Calculated properties

| Compound | System | Method | Remark | IAO-derived net atomic charge q(F) in the ground state [e] |
|---|---|---|---|---|
| SiO$_2$ on (110)-oriented Si | added F atom (bonded to 1 Si at 1.60 Å; 0.5 Å into the amorphous SiO2 from the interface) at a Si dangling bond (backed by three Si, a centre of the Pb family) with added F (charge 0; 0.1 Å into the Si from the interface) in a stack | hybrid DFT (HSE06) | one small model of the interface | -0.53 |